We ran hybrid DFT (HSE06) on ordered Sn$_{0.125}$Ge$_{0.125}$Si$_{0.75}$ in I$\bar{4}$, #82 and found that its cell length a is 5.601 Å, its c-axis length is 11.17 Å, its D$_{calc}$ is 3.410 g/cm^3, its mean NN distance is 2.387 Å, its shortest Sn–X distance (X in the first shell) is 2.559 Å and its first-shell Sn bond distance (max.) is 2.559 Å.
We ran HSE06+D3 on CO2 in Pbcn (at 2 GPa) and found that its cell length a is 4.589 Å, its unit-cell edge length b is 6.060 Å, its c-axis length is 5.634 Å, its D$_{calc}$ is 1.865 g/cm^3 and its mean NN distance is 1.161 Å. Measurements on CO2 (solid, Pa-3) at ambient pressure find a density of 1.53 g/cm³.